With PBEsol + transition-state theory with r2SCAN vibrations, we obtain for interstitial Ru in Ru2Al3 (I4/mmm) (remark: the same calculation in r2SCAN missed its lab check on diffusion in compounds; a lower path may exist; uses lower magnetic states in which it wasn't relaxed) a log10(D_defect,c / cm² s⁻¹) at 300 °C of -5.1.
Calculations on Cu_Al–V_Al defect complex in Al₃Cu₂ (P-3m1, #164) with PBEsol + transition-state theory with r2SCAN vibrations (remark: the same calculation in r2SCAN missed its lab check on diffusion in compounds; its lowest form is Cu vacancy plus 2 × Cu on Al's site; a lower path may exist) yield a log10(D_defect,c / cm² s⁻¹) at 300 °C of -13.7.
Calculations on the Zr adatom on Al-terminated D023 Al3Zr(001) (non-reconstructed surface, lowest-γ termination) with RPBE + transition-state theory with r2SCAN vibrations (remark: the same calculation in r2SCAN missed its lab check on pure metals' adatoms; its lowest form is Zr on Al's site plus Al adatom; this ideal face wouldn't be stable in equilibrium) yield a base-10 logarithm of the defect diffusion coefficient (cm²/s) at 300 °C of -19.1, a log10 surface mass diffusivity δD [cm³/s], stoichiometric crystal, 100 °C of -47.0, a log10 surface mass diffusivity δD [cm³/s], stoichiometric crystal, 300 °C of -34.0 and a log10 surface mass diffusivity δD [cm³/s], stoichiometric crystal, 400 °C of -30.5.
Calculations on a Lu vacancy in LuSi (Cmcm, #63) with r2SCAN + transition-state theory with r2SCAN vibrations (remark: this method missed its lab check on diffusion in compounds) yield a log10 Dd ∥ b (defect diffusivity in cm²/s, T = 300 °C) of -26.5.
Calculations on the Al adatom on Al-terminated D022 Al3Nb(001) (ideal cut, lowest-energy termination) with PBEsol + transition-state theory with r2SCAN vibrations (remark: the same calculation in r2SCAN missed its lab check on pure metals' adatoms; this ideal face wouldn't be stable in equilibrium) yield a base-10 logarithm of the defect diffusion coefficient (cm²/s) at 300 °C of -9.5.
Calculations on Y vacancy in YSi (Cmcm) with r2SCAN + transition-state theory with r2SCAN vibrations (remark: this method missed its lab check on diffusion in compounds) yield a log10(D_defect,c / cm² s⁻¹) at 300 °C of -20.5.
With r2SCAN + transition-state theory with r2SCAN vibrations, we obtain for Zr on Al's site paired with one Al vacancy in ZrAl (Cmcm) (remark: this method missed its lab check on diffusion in compounds; uses lower magnetic states in which it wasn't relaxed) a log10(D_defect,c / cm² s⁻¹) at 300 °C of -12.0.
Calculations on the Si vacancy on Si-terminated C49 TiSi2(021) (ideal cut) with RPBE + transition-state theory with r2SCAN vibrations (remark: the same calculation in r2SCAN missed its lab check on pure metals' adatoms; another, rearranged cut of this plane is lower; this ideal face wouldn't be stable in equilibrium) yield a decimal logarithm of the defect diffusivity in cm²/s for surface migration across [100] at 300 °C of -13.1, a log10(δD_s / cm³ s⁻¹) at 100 °C across [100], stoichiometric crystal of -31.8, a log10(δD_s / cm³ s⁻¹) at 300 °C across [100], stoichiometric crystal of -24.3 and a log10(δD_s / cm³ s⁻¹) at 400 °C across [100], stoichiometric crystal of -22.2.
With RPBE + transition-state theory with r2SCAN vibrations, we obtain for the Al adatom on Al/Cu-terminated C2/m CuAl(100) (ideal cut, lowest-energy termination, cell with β = 125°) (remark: the same calculation in r2SCAN missed its lab check on pure metals' adatoms; this ideal face wouldn't be stable in equilibrium) a log₁₀(D∥ / cm² s⁻¹) of the defect at 300 °C, parallel to [0-10] of -3.9, a log10 of the surface mass-transport diffusivity δD (cm³/s) at 100 °C along [0-10], stoichiometric crystal of -17.5, a log10 of the surface mass-transport diffusivity δD (cm³/s) at 300 °C along [0-10], stoichiometric crystal of -14.7 and a log10 of the surface mass-transport diffusivity δD (cm³/s) at 400 °C along [0-10], stoichiometric crystal of -14.0.
With RPBE + transition-state theory with r2SCAN vibrations, we obtain for V_Ni on NiAl(111) (CsCl prototype, Al termination) (non-reconstructed surface, lowest-γ termination) (remark: the same calculation in r2SCAN missed its lab check on pure metals' adatoms; this ideal face wouldn't be stable in equilibrium) a base-10 logarithm of the defect diffusion coefficient (cm²/s) at 300 °C of -15.6, a log10 surface mass diffusivity δD [cm³/s], stoichiometric crystal, 100 °C of -44.6, a log10 surface mass diffusivity δD [cm³/s], stoichiometric crystal, 300 °C of -31.9 and a log10 surface mass diffusivity δD [cm³/s], stoichiometric crystal, 400 °C of -28.3.
Calculations on Al vacancy in Al3Sc (Pm-3m) with PBEsol + transition-state theory with r2SCAN vibrations (remark: the same calculation in r2SCAN missed its lab check on diffusion in compounds) yield a log10 Dd (Dd in cm²/s, diffusivity of the defect itself, T = 300 °C) of -10.3.
Calculations on an extra Al atom adsorbed on the terminating Al/Rh layer of CsCl-type RhAl(211) (ideal bulk-truncated surface) with RPBE + transition-state theory with r2SCAN vibrations (remark: the same calculation in r2SCAN missed its lab check on pure metals' adatoms; this ideal face wouldn't be stable in equilibrium) yield a decimal logarithm of the defect diffusivity in cm²/s for surface migration across [01-1] at 300 °C of -12.5, a log10(δD_s / cm³ s⁻¹) at 100 °C across [01-1], stoichiometric crystal of -29.8, a log10(δD_s / cm³ s⁻¹) at 300 °C across [01-1], stoichiometric crystal of -22.9 and a log10(δD_s / cm³ s⁻¹) at 400 °C across [01-1], stoichiometric crystal of -21.0.
With r2SCAN + transition-state theory with r2SCAN vibrations, we obtain for Si_Ru–V_Ru defect complex in RuSi (Pm-3m, #221) (remark: this method missed its lab check on diffusion in compounds; may depend on the cell's size) a log10 Dd (Dd in cm²/s, diffusivity of the defect itself, T = 300 °C) of -24.4.
With RPBE + transition-state theory with r2SCAN vibrations, we obtain for Zr vacancy in ZrSi2 (Cmcm) (remark: the same calculation in r2SCAN missed its lab check on diffusion in compounds; a lower path may exist) a log10(D_defect,c / cm² s⁻¹) at 300 °C of -42.3.
Calculations on the Al vacancy on the Al termination of I4/mmm-phase Al₄Ca(112) (non-reconstructed surface, lowest-γ termination) with PBEsol + transition-state theory with r2SCAN vibrations (remark: the same calculation in r2SCAN missed its lab check on pure metals' adatoms; a lower path may exist) yield a decimal logarithm of the defect diffusivity in cm²/s for surface migration across [-110] at 300 °C of -8.8, a log10(δD_s / cm³ s⁻¹) at 100 °C across [-110], stoichiometric crystal of -31.1, a log10(δD_s / cm³ s⁻¹) at 300 °C across [-110], stoichiometric crystal of -22.7 and a log10(δD_s / cm³ s⁻¹) at 400 °C across [-110], stoichiometric crystal of -20.4.
With r2SCAN + transition-state theory with r2SCAN vibrations, we obtain for the Pt self-interstitial in Pt₂Si (I4/mmm, #139) (remark: this method missed its lab check on diffusion in compounds) a log10(D_defect,c / cm² s⁻¹) at 300 °C of -9.3.
With r2SCAN + transition-state theory with r2SCAN vibrations, we obtain for a Hf vacancy in HfSi (Pnma, #62) (remark: this method missed its lab check on diffusion in compounds; a lower path may exist) a log10(D_defect,c / cm² s⁻¹) at 300 °C of -36.5.
Calculations on a Mo vacancy in Mo₃Si (Pm-3n, #223) with PBEsol + transition-state theory with r2SCAN vibrations (remark: the same calculation in r2SCAN missed its lab check on diffusion in compounds) yield a log10 Dd (Dd in cm²/s, diffusivity of the defect itself, T = 300 °C) of -14.4.
With PBEsol + transition-state theory with r2SCAN vibrations, we obtain for interstitial Al in CuAl2 (I4/mcm) (remark: the same calculation in r2SCAN missed its lab check on diffusion in compounds; its lowest form is Al on Cu's site plus Cu interstitial) a log10(D_defect,c / cm² s⁻¹) at 300 °C of -10.6.
With RPBE + transition-state theory with r2SCAN vibrations, we obtain for Al_Re–V_Re defect complex in AlRe₂ (I4/mmm, #139) (remark: the same calculation in r2SCAN missed its lab check on diffusion in compounds) a log10 D_defect (cm²/s) at 300 °C, in-plane (⊥ c) of -21.5.
Calculations on the vacancy in Ru (P6₃/mmc, #194) with RPBE + transition-state theory with r2SCAN vibrations (remark: the same calculation in r2SCAN missed its lab check on diffusion in compounds, but not in pure metals) yield a log10(D_defect,c / cm² s⁻¹) at 300 °C of -20.2.
Calculations on the Si adatom on Si-terminated MnP-type RhSi(011) (ideal cut, lowest-energy termination) with PBEsol + transition-state theory with r2SCAN vibrations (remark: the same calculation in r2SCAN missed its lab check on pure metals' adatoms) yield a decimal logarithm of the defect diffusivity in cm²/s for surface migration across [100] at 300 °C of -10.0, a log10(δD_s / cm³ s⁻¹) at 100 °C across [100], stoichiometric crystal of -28.2, a log10(δD_s / cm³ s⁻¹) at 300 °C across [100], stoichiometric crystal of -21.9 and a log10(δD_s / cm³ s⁻¹) at 400 °C across [100], stoichiometric crystal of -20.1.
With PBEsol + transition-state theory with r2SCAN vibrations, we obtain for a vacant Si site on the Si-terminated (10-11) facet of TaSi₂ in the C40 structure (surface atoms repositioned to the most stable arrangement identified in the cell of the ideal termination) (remark: the same calculation in r2SCAN missed its lab check on pure metals' adatoms; its lowest form is 2 × Si vacancy plus Si adatom; a lower path may exist) a log₁₀(D∥ / cm² s⁻¹) of the defect at 300 °C, parallel to [010] of -11.6, a log10 of the surface mass-transport diffusivity δD (cm³/s) at 100 °C along [010], stoichiometric crystal of -31.7, a log10 of the surface mass-transport diffusivity δD (cm³/s) at 300 °C along [010], stoichiometric crystal of -24.1 and a log10 of the surface mass-transport diffusivity δD (cm³/s) at 400 °C along [010], stoichiometric crystal of -22.0.
With RPBE + transition-state theory with r2SCAN vibrations, we obtain for V_Rh-V_Si divacancy in Rh₂Si (Pnma, #62) (remark: the same calculation in r2SCAN missed its lab check on diffusion in compounds; a lower path may exist) a log10(D_defect,c / cm² s⁻¹) at 300 °C of -12.4.